Computed values

According to PBEsol, Ba2MgSeO6 (Fm-3m, cubic) has an E_form of -2.15 eV atom⁻¹.
According to vdW-DF3-opt2, LiAgTe (P-6m2, hexagonal) has an average volume per atom of 25.8 Å³ per atom.
At the HSE06 level, GeO2 (P21/c, monoclinic) (on the lattice of TiO2) shows a computed minimum direct energy gap of 2.882 eV. As measured, unstrained GeO2 (rutile, P42/mnm) has an optical gap of 5.35 eV (direct-allowed transition).
According to WC, WPtNi2 (I-4m2, tetragonal) has a N(E) within ~0.2 eV of EF of 0.669 states/eV per atom and a mean magnitude of the group velocity on the Fermi surface of 3.117 10⁵ m/s.